Calculated properties

the reaction SiH3N(CH3)2* → SiH2N(CH3)2* + H* on Ni/Si-terminated NiSi(111) precovered with 1.9 (Cp) per nm² (1.54 nm² cell) was studied in optB88-vdW//rev-vdW-DF2 (remark: the same calculation in rev-vdW-DF2 missed its lab check on clean surfaces' barriers; the saddle has no imaginary mode on a rigid slab; any barrier to entering the layer is left out; the saddle is mainly another motion than the bond's breaking), where its energy of the transition state relative to the gas-phase reactant equals -0.76 eV.
Within r2SCAN+rVV10, a Ni monomer on Ag(110) is found to have a distance to the nearest Ag atom (at the easiest hop's saddle) of 2.49 Å, a height above the clean surface's outermost atom (at the easiest hop's saddle) of 0.92 Å, a Bader charge (at the easiest hop's saddle) of 0.12 e and a magnitude of its Hirshfeld spin moment (at the easiest hop's saddle) of 1.05 μB.
The ligand transfer F* + HCOOH → HCOO* + HF, which hands HCOO to a top Mg atom (originally bonded to 5 F) on MgF2(110) (1.58 nm² slab cell) was studied in transition-state theory on HSE06-D3(BJ)//r2SCAN+rVV10 (remark: r2SCAN+rVV10 missed its lab check on barriers; a lower path may exist), where its log10 of the rate of crossing the barrier in s⁻¹ (from the gas at 1 Torr, per free site, 350 °C) equals 1.9, its log10 of the rate constant of crossing the barrier in s⁻¹ (from the adsorbed state, 150 °C) equals -2.7, its log10 of the rate constant of crossing the barrier in s⁻¹ (from the adsorbed state, 250 °C) equals 0.2 and its log10 of the rate constant of crossing the barrier in s⁻¹ (from the adsorbed state, 350 °C) equals 2.2.
Within DFT (r2SCAN), the (0001) surface of zinc sulfide (ZnS) [P6_3mc, No. 186] (wurtzite phase, slab thickness 18.8 Å, stepped cut, in-plane cell vectors of 7.62 and 7.62 Å at 60° to each other, S at a depth of 0.81 Å from the outermost atom on one face) (remark: may depend on the slab's thickness) is found to have a Bader charge of -0.97 e, a shortest S-Zn distance (the lower of its 2 distinct values) of 2.272 Å and a shortest S-Zn distance (the higher of its 2 distinct values) of 2.273 Å.
Within r2SCAN+rVV10, the reaction Hf-O + NH3 → Hf-NH2 + H-O of one molecule with one Hf-O bond in glassy HfAl2O5 (one site picked for a low-lying product, d(Hf–O) = 1.96 Å, ∠Hf–O–Hf = 139°, attacked Hf bound to 6 O, leaving O to 2 Hf) (remark: a learned potential made the glass; other bonds change too; leaves out any barrier to the bond's final parting) is found to have a zero-point correction to the transition-state energy (relative to the free gas and the empty glass) of 0.03 eV.
Within PBEsol on r2SCAN geometries, a W vacancy (in the electrode's outer plane that the polarization points towards; nearest its centre are O at 1.4 Å, W at 2.2 Å and O at 2.3 Å) in a stack of W(001)/o-Hf0.5Zr0.5O2/W(001) capacitor with an excess of 6.0 O/nm² (remark: atoms' shifts narrowly missed their lab check; one small model of the interface; the stack has a lower, rebuilt form; includes a wider rearrangement of the stack; atoms move off their sites) is found to have an initial-state O 1s binding-energy shift caused by the defect (one atom 1.4 Å from the defect's centre) of -0.14 eV, an initial-state W 4f binding-energy shift caused by the defect (one atom 2.2 Å from the defect's centre) of 0.40 eV, an initial-state O 1s binding-energy shift caused by the defect (one atom 2.3 Å from the defect's centre) of -0.43 eV, an initial-state W 4f binding-energy shift caused by the defect (one atom 2.6 Å from the defect's centre) of 0.08 eV, an initial-state W 4f binding-energy shift caused by the defect (one atom 2.7 Å from the defect's centre) of 0.00 eV and an initial-state W 4f binding-energy shift caused by the defect (one atom 2.9 Å from the defect's centre) of 0.48 eV.
Within LAK on r2SCAN geometries, an O atom (bonded to 4 In; 3.52 Å from the defect) at an O vacancy holding one H (charge -1; as H on metal; the missing O was bonded to 3 In; nearest metals In at 1.7 Å, In at 1.9 Å, In at 2.3 Å, Zn at 3.0 Å and In at 3.8 Å) in amorphous ternary oxide containing indium and zinc in a mole ratio of 5 to 1 (remark: such values missed their lab check; a learned potential made the glass; it may ionize in a larger cell; metals trap two of the electrons, and in HSE06 such forms are almost never as stable as charge +1) is found to have a quadrupole coupling C_Q of ¹⁷O of -1.94 MHz.
Within DD-r2SCAN, an O_N-Ti_Al pair in wurtzite AlN [P6_3mc, No. 186] (energetically preferred configuration in each charge state) (remark: not checked against measurements) is found to have a relaxation volume (charge +1, Fermi level at the valence band top) of 3.5 Å³, a relaxation volume (charge +1, Fermi level at the conduction band bottom) of 10.5 Å³, a slope of the formation energy with tensile biaxial strain in the (001) plane (charge +1, Fermi level at the valence band top) of -45 meV/%, a slope of the formation energy with tensile strain under uniaxial stress along [100] (charge +1, Fermi level at the valence band top, minimum over orientations) of -20 meV/% and a slope of the formation energy with tensile strain under uniaxial stress along [100] (charge +1, Fermi level at the valence band top, maximum over orientations) of -8 meV/%.
Within DFT (r2SCAN), H_i in hafnium boride (HfB2) [P6/mmm, No. 191] (most favorable position, H 1-fold coordinated by B) is found to have a shortest H-B distance of 1.40 Å and a distance of H from the nearest ideal B site of 1.36 Å.
N_i in cubic In2O3 (μ_tot(q = +1) = 2 μB, μ_tot(q = 0) = 1 μB) was studied in HISS (remark: the host also self-traps holes; such barriers missed their lab check, and real ones can be far lower), where its classical capture barrier from the configuration-coordinate curves (hole capture at charge 0) equals 0.53 eV and its Marcus capture barrier (hole capture at charge 0) equals 0.34 eV.
substitutional yttrium on an tantalum site in a-TaB2 (mean value over the sites sampled) was studied in DFT (r2SCAN) (remark: a learned potential made the glass), where its Bader charge of Y equals 1.56 e, its Bader volume of Y equals 12.1 Å³, its magnetic moment of Y equals 0 μB and its distance from Y to its nearest atom equals 2.38 Å.
Within HISS, a Si_Ga-V_In pair in indium gallium zinc oxide (InGaZnO4) [P2/m, No. 10] (with cation order, In site, 6×O, ⟨d⟩ = 2.19 Å, m = 1 μB (q = +1), 2 μB (q = 0), metastable structures for q = +1 and q = 0) (remark: the same atoms are lower as another defect; may be a broken-symmetry spin state; one charge is never the lowest (negative U); this method missed its lab check) is found to have a transition level above valence band (+1/0) of 0.38 eV and a transition level below conduction band (+1/0) of 3.66 eV.
gaseous IF7 (name: iodine heptafluoride) was studied in G0W0@ωB97X-D3(BJ)//ωB97X-D3(BJ), where its binding energy of occupied level 1 (counted from the highest, with levels of like energy grouped) equals 14.6 eV, its binding energy of occupied level 2 (counted from the highest, with levels of like energy grouped) equals 15.6 eV, its binding energy of occupied level 3 (counted from the highest, with levels of like energy grouped) equals 16.4 eV, its binding energy of occupied level 4 (counted from the highest, with levels of like energy grouped) equals 17.3 eV, its binding energy of occupied level 5 (counted from the highest, with levels of like energy grouped) equals 17.9 eV and its binding energy of occupied level 6 (counted from the highest, with levels of like energy grouped) equals 18.4 eV.
A Zn atom (bonded to 4 O at 1.85 to 2.04 Å) in amorphous ternary oxide containing indium and zinc in a mole ratio of 1 to 5 (undefected host, quenched structure no. 3) was studied in DFT (r2SCAN) (remark: such values missed their lab check; a learned potential made the glass; the sign means little, as η is near 1), where its quadrupole coupling C_Q of ⁶⁷Zn equals -22.7 MHz and its field-gradient asymmetry η equals 0.92.
Within DD-RSH-CAM, Ta_Sb in BiSbTe3 [P2/m, No. 10] (ordered alloy) is found to have a distance from the Ta atom to its nearest neighbour, Te (charge +2) of 2.77 Å, a displacement of the Ta atom from the lattice site (charge +2) of 0.13 Å, a distance from the Ta atom to its nearest neighbour, Te (charge +1) of 2.80 Å, a displacement of the Ta atom from the lattice site (charge +1) of 0.14 Å, a distance from the Ta atom to its nearest neighbour, Te (charge 0) of 2.81 Å and a displacement of the Ta atom from the lattice site (charge 0) of 0.12 Å.
Within rev-vdW-DF2, the reaction Al(CH3CH(CH2)CH3)3* → Al(CH3CH(CH2)CH3)2* + CH3CH(CH2)CH3* on Al/Ni-terminated NiAl(110) precovered with 6.1 Cl per nm² (1.64 nm² cell) (remark: this method missed its lab check on clean surfaces' barriers; the saddle has no imaginary mode on a rigid slab; the layer rearranges into a higher form than its reference, and a lower one may exist; the search may have missed a lower arrangement of the layer; the saddle is mainly another motion than the bond's breaking) is found to have an energy of the transition state relative to the gas-phase reactant of -0.69 eV.